DFT results

La2SiO4Se (Pbcm, #57)
functional: hybrid DFT (HSE06)
high-frequency relative permittivity: 4.62
frequency of the softest optical mode at the Brillouin-zone center: 36 1/cm
maximum zone-center phonon frequency with LO-TO splitting: 977 1/cm

RbSrCl3 (R-3, #148)
functional: r2SCAN+rVV10
remark: without LO-TO splitting
highest Γ-point phonon frequency: 199 1/cm

lanthanum borate (Pnma, #62)
functional: r2SCAN+rVV10
mass density: 5.37 g/cc
energy above the convex hull of competing phases: -74 meV atom⁻¹
crystal binding energy relative to isolated atoms: 7.21 eV per atom
experimental value: LaBO3 (high-temperature monoclinic, P21/m): density = 5.06 g/cm³ (directly measured density)

Ba3Bi4I2 (I4/mmm)
functional: r2SCAN, for the best-conducting or the mean polarisation
remark: above a zero of ε1 at 3.01 eV that is too damped to count
lowest plasmon excitation energy (polarization-averaged or polarized along the best-conducting direction): 11.47 eV

ScNi (Cmcm)
functional: DFT (r2SCAN)
net magnetization: 0.00 μ_B/atom

LiGe (I4_1/amd, #141)
functional: DFT (r2SCAN)
width of the photon-energy interval showing hyperbolic behaviour: 0.00 eV
CIELAB chroma: 3
lightness index L*: 79
redness (a*): 2
CIELAB yellow-blue coordinate b*: -3
minimum plasma energy over polarizations: 4.58 eV

NaSrBiI2 (P4/nmm, #129)
functional: r2SCAN+rVV10
formation energy per atom: -1.28 eV per atom

SrCaSi2N4 (I-4), gap: HSE06, wavelength: 589, thickness: 500
functional: r2SCAN with independent particles and HSE06's gap, where absorption reaches 1 per μm
remark: by direct transitions alone, 0.24 eV above the indirect gap
absorption onset (α = 1 μm⁻¹): 5.24 eV